ZnO [P42/mnm] by PBE0@PBE => calculated widest gap in the density of states around E_F 3.242 eV, calculated E_LUMO − E_HOMO 3.242 eV [observed: ZnO (adamantine, P63mc): band gap 3.3 eV (300 K)]
Si3CO8 [C2, no. 5], neutral hydrogen interstitial defect, supercell size: 24 atoms, reference: pure elements by GGA-PBEsol => energy of formation 1.5 eV